{"compound": "Ge", "space_group": "Fd-3m", "system": "W on Ge's site at the 90° Shockley partial, Burgers vector 1/6⟨112⟩, line along ⟨110⟩, glide plane (111), core structure: glide set, with the double-period reconstruction, one defect per 16.1 Å of line", "method": "r²SCAN", "remark": "this method missed its lab check in Si", "segregation energy to the dislocation with EF at VBM + 0.02 eV, sign chosen so that positive means attraction [eV]": 0.80, "segregation energy to the dislocation with EF at VBM + 0.24 eV, sign chosen so that positive means attraction [eV]": 0.99}